Simulation summary

Compound, Space group, System, expt., Functional, Remark, Result
B3 aluminum antimonide(110) surface, -, 8.7 Å film, "ionisation energy = 5.22 eV (single crystal, (110) face, 2e+17 carriers per cm³, 300 K, p-type, photoemission threshold)", LAK, -, ionization potential 5.08 eV
anti-ThCr2Si2-type La2BiO2(100) surface, -, 4.1 Å film, -, GGA-PBE, -, surface energy 0.67 J/m²
AuCuSn2(11-20) surface, P-6m2, 6.3 Å film, -, PET-OMat-S (machine-learned potential), -, surface energy 0.68 J/m²
NbS2Cl2, C2/m, -, -, SevenNet-0+D3(BJ) (machine-learned potential), -, formation energy -1.17 eV per atom
CdZnS2, P3m1, "(11-20) surface, 7.9 Å film", -, PBE+D3(BJ), doubtful: it includes the strain energy of another functional's geometry, surface energy 0.51 J/m²
PbSiC2(11-20) surface, P3m1, 8.5 Å film, -, PET-OMat-S (machine-learned potential), -, surface energy 0.89 J/m²
Li2N2SO5, C2, -, -, DFT-LDA, -, volume 10.7 Å³ per atom
fcc palladium, -, "neutral interstitial hydrogen (H_i), 27-atom cell", -, r²SCAN, "doubtful: the average over energy may be far from the value at the Fermi level itself, and can even change the other way", density of states within about 0.4 eV of the Fermi level 1.412 states/eV per atom
Sr2CaF6, P-3m1, "neutral H interstitial, 36-atom cell", -, DFT-LDA, doubtful, largest spin moment on one atom 0.695 μB
Sc3In2N5, I4/mmm, -, -, PET-MAD-S 1.6 (machine-learned potential), -, volume 11.9 Å³ per atom
wurtzite InN, P63mc, "O substituting for N, 12.5% O", -, GGA-PBE, -, calculated gap between filled and empty levels 0.000 eV
Fe2Ni(10-11) surface, P-3m1, 4.0 Å film, -, GGA-PBE, -, work function 4.58 eV
Na3Sc3Ag6As4P2, P321, -, -, GGA-PBE, -, energy of mixing from NaScAg2As2 and NaScAg2P2 in the P-62m structure -2.430 meV/atom
B2 CoFe(110) surface, Pm-3m, 7.9 Å film, -, MACE-MPA-0 (machine-learned potential), -, surface energy 2.43 J/m²
BaZnF4, Cmc21, "(110) surface, 12.1 Å film", -, r²SCAN, -, calculated smallest direct gap 5.291 eV
ZrRuNiSi2(100) surface, I-4m2, 7.7 Å film, -, SevenNet-0 (machine-learned potential), -, surface energy 1.63 J/m²
V4Co3Ni5Sn4, P-43m, -, -, GGA-PBE, doubtful: the cell and its end members may not have kept one structure, energy of mixing from VCo2Sn and VNi2Sn in the Fm-3m structure 19.75 meV/atom
BaSrRuO4, I4mm, -, -, GGA-PBEsol, -, density of states within about 0.2 eV of the Fermi level 0.526 states/eV per atom
InGaPAs(11-20) surface, R3m, 8.1 Å film, -, DFT-LDA, -, calculated band gap 1.09 eV
WSiC2, P63mc, -, -, GGA-PBEsol, -, density of states within about 0.4 eV of the Fermi level 0.390 states/eV per atom
B2 HfCo(110) surface, -, 6.6 Å film, -, GGA-PBEsol, not the ground state; doubtful, density of states within about 0.2 eV of the Fermi level 0.717 states/eV per atom; spin polarisation near the Fermi level -2.30 %; largest spin moment on one atom 0.174 μB
Sn3SeTe2(11-20) surface, P-3m1, 6.6 Å film, -, GGA-PBEsol, -, mean distance to the nearest neighbour 2.966 Å; distance between the film's outermost nuclei 4.236 Å; shortest distance between two atoms 2.841 Å
RuIrCo3, I4mm, -, -, GGA-PBEsol, doubtful, net magnetic moment 0.84 μB per atom
auricupride (Cu3Au), -, "neutral gold vacancy (VAu), 32-atom cell", -, r²SCAN, -, mean outward shift of the defect site's first shell of neighbours -0.075 Å; largest shift of a host atom 0.075 Å